Calculations on alpha-cristobalite SiO2 (P41212) with LDA (remark: doubtful: it includes the strain energy of another functional's geometry) yield an E − E(P213) of -3.39 meV/atom. With PW91, we obtain for NiSi (Fm-3m) (remark: doubtful: it includes the strain energy of another functional's geometry) an E − E(P213) of 388.5 meV/atom. Calculations on CoSi (P63/mmc) with TPSS (remark: doubtful: it includes the strain energy of another functional's geometry) yield an E − E(P213) of 826.6 meV/atom. With LDA, we obtain for B2 FeSi (remark: doubtful: it includes the strain energy of another functional's geometry) an E − E(P213) of 1.70 meV/atom.